| Formula | Space group | System | Theory | Remark | Result |
|---|---|---|---|---|---|
| C7H5Br2NO2 | P-1, No. 2 | +2% [010] uniaxial strain, lateral dimensions fixed | rVV10 | - | hole conductivity effective mass (directional harmonic mean) 2.942 m_0; elastic strain energy 0.544 meV/atom; stress along the uniaxial loading direction (positive for tension) 0.677 GPa |
| orthorhombic cadmium diphosphide | - | pressurized to 3 GPa | TASK | - | hole conductivity effective mass (directional harmonic mean) 0.535 m_0 |
| Rb2Al2BiAsH2 | Pm, No. 6 | ε_[010] = -0.8%, uniaxial | PBEsol | doubtful | hole conductivity effective mass (directional harmonic mean) 0.239 m_0 |
| SrGe2Br6 | C2/m, No. 12 | - | rev-vdW-DF2 | - | hole conductivity effective mass (directional harmonic mean) 1.169 m_0; median energy of optical excitations 5.061 eV |